PBE run on Na2PdAuPb2 [F222] (remark: doubtful: it includes the strain energy of another functional's geometry) finished: excess enthalpy over a mechanical mixture of Fmmm NaAuPb and Fmmm NaPdPb = -5.196 meV atom⁻¹